Simulation summary

compound & space group & case & method & remark & result \\
\hline
tetragonal perovskite SrRuO$_{3}$ & I4/mcm, tetragonal & uniaxial strain ε = +1% along [110] & PET-OMat-S (machine-learned potential) & - & strain energy E$_{s}$ 0.827 meV atom⁻¹; uniaxial stress (tension positive) 2.049 GPa \\
BaPbPI & Pmm2, orthorhombic & - & HSE06 & - & computed bandgap energy 0.47 eV \\
Nb$_{3}$MoO$_{6}$ & R3, rhombohedral & (0001) plane strained biaxially by +0.5% & r2SCAN & - & cell volume per atom 11.4 Å³/atom \\
NaPb$_{2}$O$_{6}$I & Fm-3m, cubic & - & MACE-MPA-0 (machine-learned potential) & - & E$_{form}$ -1.08 eV per atom \\
B3N2As & C2/m & - & rev-vdW-DF2 & - & E$_{form}$ -0.50 eV per atom \\
TiPdSi$_{2}$ & Pmc2$_{1}$, orthorhombic & uniaxial strain ε = -1.2% along [001] & PBEsol & - & unit cell dimension a 3.749 Å; cell length b 4.769 Å; lattice parameter c 6.445 Å; density ρ 6.064 g/cm^3; ⟨d$_{NN}$⟩ 2.442 Å; minimum distance from Ti to its nearest neighbors 2.447 Å \\
YPt$_{4}$B & P6/mmm, hexagonal & - & PBEsol & - & density ρ 15.37 g/cm^3; ⟨d$_{NN}$⟩ 2.426 Å; unit cell dimension a 5.370 Å; lattice parameter c 7.615 Å; first-shell ⟨d⟩ at the Pt site 2.467 Å \\
NbVO$_{5}$ & Cm, monoclinic & (001) plane strained biaxially by -1.2% & r2SCAN & - & maximum first-shell bond length around oxygen 2.167 Å; out-of-plane strain normal to (001) 1.481 % \\
V3Mn3Sn2 & Pm & - & r2SCAN & doubtful & magnetic moment 0.84 Bohr magnetons per atom \\
Ti$_{3}$Sn & Pm-3m, cubic & uniaxial strain ε = +1.5% along [001] & SevenNet-l3i5 (machine-learned potential) & - & cell volume per atom 18.1 Å³/atom \\
InB$_{6}$P$_{2}$Sb$_{5}$ & R3m, rhombohedral & - & MACE-MPA-0 (machine-learned potential) & - & lowest Γ-point phonon frequency excluding acoustic modes (imaginary reported as negative) 22.12 cm^-1 \\
ordered Si$_{0.5}$Ge$_{0.5}$ & R-3m, rhombohedral & - & HSE06@PBE & - & computed min. direct gap 1.403 eV \\
CoGe & Pm-3m, cubic & - & PBEsol & - & cell volume per atom 12.0 Å³/atom \\
PbAs2S2Te2 & R-3m & - & LDA & - & lowest Γ-point phonon frequency excluding acoustic modes (imaginary reported as negative) 41.84 cm^-1 \\
vacancy-ordered double perovskite Rb$_{2}$TeCl$_{6}$ & - & (001) plane strained biaxially by -2.4% & AM05 & - & directional harmonic mean hole mass ⟨1/m$_{h}$*⟩⁻¹ 1.832 m_e; strain energy E$_{s}$ 1.926 meV atom⁻¹; average of the two in-plane principal stresses (tension taken as positive) -0.453 GPa \\
ordered RbCl$_{0.8}$I$_{0.2}$ & P4/mmm, tetragonal & at the lattice parameters of Cs$_{5}$Cl$_{4}$I & PBE & without LO-TO splitting & top zone-centre optical mode 133 cm^-1 \\